First-principles data

| Compound | Space group | Case | Functional | Result | experimental value |
|---|---|---|---|---|---|
| tetragonal Ti2MnGa5 | P4/mmm | - | PBEsol | volume 14.3 Å³/atom | - |
| trigonal Fe2PdSn | P3m1 | - | r2SCAN | energy of formation -0.22 eV/atom | - |
| orthorhombic AgVNO5 | Cmmm | - | r²SCAN+U+rVV10 | calculated band gap 0.35 eV | - |
| orthorhombic GaTi2SbO8 | Immm | - | r²SCANh | calculated band gap 3.01 eV | - |
| cubic TiCo2Be | Fm-3m | - | r2SCAN | volume 10.6 Å³/atom | - |
| monoclinic VTe2 | C2/m | - | r²SCAN+rVV10 | density 6.55 g/cm³; cohesive energy 3.76 eV/atom; states at Fermi level 0.474 per eV per atom | - |
| monoclinic CuFeHf2O6 | Pc | - | r²SCAN+U | largest atomic moment 3.85 μB; magnetisation 0.00 T; size of the spin polarisation at Fermi level 0.00 %; lead of parallel spins over the best other order -156 meV per magnetic atom | - |
| trigonal Sc4Ti2O3N3 | P-3m1 | - | r2SCAN | shear modulus 144 GPa; Young's modulus 356 GPa | - |
| YRhSb | P-62m | - | r2SCAN | net moment 0.00 μB/atom | - |
| tetragonal ZrCoNi2P | I4/mmm | - | r²SCAN+rVV10 | volume 13.0 Å³/atom | - |
| tetragonal Mn5B3 | I4/mcm | u: 5.4, j: 0.7, double counting: fixed, bands: r2scan, kelvin: 600 | r²SCAN+DMFT at 600 K with U = 5.4 eV, J = 0.7 eV and a fixed double counting, paramagnetic | paramagnet's gap by DMFT 0.0 eV; paramagnet's largest lasting local moment along one axis by DMFT 0.70 μB; largest instantaneous local moment along one axis by DMFT 2.01 μB | - |
| monoclinic Eu3Dy2Si3 | C2/m | - | r2SCAN | volume 26.4 Å³/atom | - |
| TiNb2Al | R-3m | - | r2SCAN | bulk modulus 152 GPa | - |
| Au2RuO5 | P21/m | - | r2SCAN | volume 14.9 Å³/atom | - |
| tetragonal Ba2YCu3O6 | - | - | r2SCAN | net moment 0.00 μB/atom | - |
| monoclinic BaLaNbO5 | P2_1/c | - | r²SCAN+rVV10 | density 6.59 g/cm³; energy above competing phases 37 meV/atom; cohesive energy 6.83 eV/atom | - |
| orthorhombic BaPdAs2 | Cmmm | - | r2SCAN | volume 24.7 Å³/atom | - |
| rhombohedral Ba4HfIr2O12 | R-3m | - | r2SCAN | bulk modulus 117 GPa | - |
| TiNi | Cc | - | r2SCAN | density 6.64 g/cm³; energy above competing phases 27 meV/atom; cohesive energy 5.04 eV/atom; states at Fermi level 0.69 per eV per atom | TiNi (phase not stated): density 6.5 g/cm³ (296 K, Nitinol 55, 55 wt% Ni) |
| orthorhombic BeTe2O3F4 | Pmn2_1 | - | HSE06+D3 | calculated band gap 5.53 eV | - |
| triclinic Ba3HfSe5 | P-1 | - | r2SCAN | volume 31.8 Å³/atom | - |
| tetragonal CeTiGe2 | I4_1/amd | - | r2SCAN | density 6.59 g/cm³; energy above competing phases 87 meV/atom; cohesive energy 4.81 eV/atom; states at Fermi level 0.73 per eV per atom | - |
| rhombohedral Be7C2N2 | R3m | - | HSE06 | calculated least direct gap 4.17 eV | - |
| rhombohedral In2WO3 | R-3 | - | r2SCAN | net moment 0.00 μB/atom | - |
| BiPtAlSe4 | Pm | - | r²SCAN+rVV10 | volume 23.1 Å³/atom | - |
| Ruddlesden-Popper Sr2HfO4 | I4/mmm | - | r2SCAN | shear modulus 78 GPa; Young's modulus 195 GPa | - |
| monoclinic AuP | P2_1/c | - | r²SCAN+rVV10 | net moment 0.00 μB/atom | - |
| trigonal Co2IrO6 | P-31m | - | HSE06 | calculated least direct gap 1.12 eV | - |
| LiRuGe | Cmcm | - | r2SCAN | net moment 0.00 μB/atom | - |
| ScTiTa2B8 | Pmmm | - | r2SCAN | calculated band gap 0.00 eV | - |
| Li2Al2VO5 | R3m | - | r²SCAN+U | largest atomic moment 1.95 μB; magnetisation 0.00 T; lead of parallel spins over the best other order -328 meV per magnetic atom | - |
| orthorhombic PdCuC | Cmcm | - | r2SCAN | calculated band gap 0.00 eV | - |